Calculated properties

- H2* → 2 H* over dmpd-covered Ru(10-15) at a dmpd density of 1.8 nm⁻², 1.69 nm² cell, dmpd: 2,4-dimethylpentadienyl: harmonic transition-state theory on rev-vdW-DF2 (remark: this method missed its lab check on clean surfaces' barriers; any barrier to entering the layer is left out) log₁₀ of the reaction probability per gas-surface collision at 300 °C, without blocking by the layer 0.0